Calculated properties

Within PBEsol on rescaled r2SCAN geometries, a suspended 0.75 nm diameter [111]-oriented nanowire of AlPt [P2_13] (26 atoms per unit cell, composition Al13Pt13, T = 300 K, transport along the wire axis) (remark: not checked against measurements; partly reconstructed from the ideal cut; very sensitive to the Fermi level) is found to have a ballistic Landauer conductance at μ − E_F = -0.2 eV of 1.44 G₀, a ballistic Landauer conductance at μ − E_F = -0.1 eV of 0.760 G₀, a ballistic Landauer conductance at μ − E_F = +0.1 eV of 1.92 G₀ and a ballistic Landauer conductance at μ − E_F = +0.2 eV of 1.87 G₀. A suspended 0.78 nm diameter [111]-oriented nanowire of Al3Sc [Pm-3m] (20 atoms per unit cell, composition Al15Sc5, T = 300 K, transport along the wire axis) was studied in RPBE on rescaled r2SCAN geometries (remark: not checked against measurements; run without spin, though it may be magnetic), where its conductance in the ballistic limit equals 1.51 G₀, its ballistic electrical conductance divided by cross-section area equals 0.236 ×10¹⁵ S/m², its area-normalized ballistic conductance relative to bulk equals 0.442 and its σ/σ_bulk (same constant τ) equals 0.0997. Within RPBE on rescaled r2SCAN geometries, a suspended 1.06 nm diameter [0001]-oriented nanowire of CW [P-6m2] (24 atoms per unit cell, composition W12C12, T = 300 K, transport along the wire axis) (remark: not checked against measurements; functionals differ widely on its moments) is found to have a conductance in the ballistic limit of 8.63 G₀, a ballistic electrical conductance divided by cross-section area of 0.747 ×10¹⁵ S/m², an area-normalized ballistic conductance relative to bulk of 3.26, a σ/σ_bulk (same constant τ) of 2.26 and a relative contribution of the higher-conductance spin channel to the ballistic conductance of 50 %. A suspended 0.77 nm diameter [111]-oriented nanowire of Au [Fm-3m] (19 atoms per unit cell, T = 300 K, transport along the wire axis) was studied in r²SCAN (remark: not checked against measurements; partly reconstructed from the ideal cut), where its ballistic Landauer conductance at μ − E_F = -0.2 eV equals 3.07 G₀, its ballistic Landauer conductance at μ − E_F = -0.1 eV equals 3.25 G₀, its ballistic Landauer conductance at μ − E_F = +0.1 eV equals 4.00 G₀ and its ballistic Landauer conductance at μ − E_F = +0.2 eV equals 4.46 G₀.